Simulation summary

When Cu-site Pt in AgCu2PS4 in Pmn21 (on 1 of 8 sublattice sites) is calculated with DFT (r2SCAN) (remark: doubtful: a label or description may not fit the structure that was computed), the average distance from the dopant site to its 4 nearest neighbors is 2.471 Å.
When the (110) surface of MnFeAl in I4mm (9.4 Å film) is calculated with hybrid DFT (HSE06), the mean density of states in a window of roughly ±0.2 eV centred on E_F is 0.242 states/eV per atom, the spin polarization around the Fermi energy is 27.47 % and the largest on-site spin moment is 3.598 μB.
When ordered Rb0.5K0.5ZnP in P-3m1 is calculated with DFT (r2SCAN), the lattice constant a is 4.071 Å, the cell length c is 10.50 Å, the density ρ is 3.494 g/cc, the mean nearest-neighbour distance is 2.741 Å and the closest atom–atom distance is 2.351 Å.
When a neutral Se vacancy in a sheet of PtPdTe3Se (24-atom cell, from the pure elements) is calculated with PET-MAD-S 1.6 (machine-learned potential) (remark: doubtful: it includes the strain energy of another functional's geometry), the formation energy is 0.57 eV.